DFT results

Ag$_3$PSe$_4$ (space group Pmn2$_1$), Au atom occupying an Ag lattice site (site 2 of 2), 1 out of 12 by HSE06 (remark: doubtful: this method may have relaxed the cell to another structure than the given one) -> substitution energy 0.36 eV
CuPt$_7$ (space group Fm$\bar{3}$m), Mg atom occupying a Pt lattice site (next to 2 Cu and 10 Pt), 1 out of 28 by PET-OMat-S (machine-learned potential) -> substitution energy -1.90 eV